DFT results

Compound & System & Theory & Remark & Result \\
\hline
Ga vacancy near the interface of Al2O3 on GaN(0001) & d = 1.6 Å from interface 2 into GaN, (000$\bar{1}$) N-face of GaN abutting Al$_{2}$O$_{3}$, NN: 4 N & TASK & one site in one model; a metastable level in HSE06; the same calculation in HSE06 missed its lab check & thermodynamic charge-state transition energy (0/-1) from the valence band top of GaN 0.84 eV \\
near-interface O vacancy in SiO$_{2}$/GaN(1$\bar{1}$00) & d = 4.3 Å from interface 2 into a-SiO$_{2}$, local coordination 2 × Si & TASK & one site in one model; not converged with the cell's size; the same calculation in HSE06 missed its lab check & thermodynamic charge-state transition energy (+2/0) from the valence band top of GaN 2.01 eV \\
missing nitrogen atom near the interface of Al$_{0.25}$Ga$_{0.75}$N coherently grown on GaN(0001) & 4.1 Å into the Al0.25Ga0.75N from interface 2, the N face, (000-1), of GaN against Al0.25Ga0.75N, at a site bonded to 1 Al + 3 Ga & HSE06 hybrid DFT & one site in one model; a metastable level; this method missed its lab check & thermodynamic charge-state transition energy (+3/+2) from the valence band top of GaN 0.47 eV; distance below the GaN CBM of the Fermi level at which charge states +3 and +2 have equal formation energy 2.75 eV; thermodynamic charge-state transition energy (+3/+2) from the valence band top of Al$_{0.25}$Ga$_{0.75}$N 0.71 eV; distance below the Al$_{0.25}$Ga$_{0.75}$N CBM of the Fermi level at which charge states +3 and +2 have equal formation energy 3.00 eV; thermodynamic charge-state transition energy (+2/+1) from the valence band top of GaN 0.37 eV; distance below the GaN CBM of the Fermi level at which charge states +2 and +1 have equal formation energy 2.84 eV \\
Si dangling bond (backed by three N) with P in place of the Si near the interface of Si3N4 on the polar faces of GaN & a-Si$_{3}$N$_{4}$/GaN(000$\bar{1}$) N-face, interface 2, 1.0 Å into the a-Si$_{3}$N$_{4}$ & HSE06 hybrid DFT & one site in one model; a nearby site is lower; a lower state of another sort isn't counted; this method missed its lab check & thermodynamic charge-state transition energy (+2/0) from the valence band top of GaN 1.41 eV \\
a Ga vacancy near the interface of pseudomorphic Al0.5Ga0.5N on GaN(0001) & 6.0 Å into the Al0.5Ga0.5N from interface 2, the N face, (000-1), of GaN against Al0.5Ga0.5N, at a site bonded to 4 N & TASK & one site in one model; a metastable level in HSE06; the defect moves or rebonds away from this site; the same calculation in HSE06 missed its lab check & thermodynamic charge-state transition energy (+3/+2) from the valence band top of GaN 0.22 eV \\
an O vacancy near the interface of HfO2 on GaN(0001) & 2.5 Å into the amorphous HfO2 from interface 1, the Ga face, (0001), of GaN against HfO2, at a site bonded to 3 Hf & r2SCAN meta-GGA & one site in one model; a metastable level in HSE06; the defect moves or rebonds away from this site; the same calculation in HSE06 missed its lab check & thermodynamic charge-state transition energy (+1/0) from the valence band top of GaN 2.26 eV \\